Within r²SCAN, BaSrRhGe [R3m] is found to have a density of states N(E) averaged over approximately E_F ± 0.4 eV of 0.891 states/eV per atom. antiperovskite MgCo3C [Pm-3m] was studied in r2SCAN+rVV10, where its density of states N(E) averaged over approximately E_F ± 0.4 eV equals 0.642 states/eV per atom, its spin polarization P close to the Fermi level equals -0.39 % and its maximum site-projected spin moment equals 0.828 μ_B. HfSn₃S₄Se₂Te₂ [Cm] was studied in rev-vdW-DF2, where its density of states N(E) averaged over approximately E_F ± 0.4 eV equals 0.285 states/eV per atom and its formation energy referenced to the Pm phases of Hf₂S₂SeTe and Sn₂S₂SeTe equals 22.74 meV per atom. Ca₃PdAg₂ [P4/mmm] was studied in PBEsol, where its density of states N(E) averaged over approximately E_F ± 0.4 eV equals 0.550 states/eV per atom.